1. Ti3Os4Ge (110) surface (Im-3m): r2SCAN meta-GGA surface formation energy 2.77 J m⁻²
2. RuSn4Te2 (P-3m1): DFT (PBEsol) calculated band gap 0.00 eV
3. AlTiCS2 (Cmcm): DFT (PBEsol) mass per unit volume 2.55 g/cm^3, E_compound − E_competing phases 693 meV atom⁻¹, N(E_F) 0.48 per eV per atom
4. Mg2BePCl3 (P-3m1): SCAN volume 19.7 Å3/atom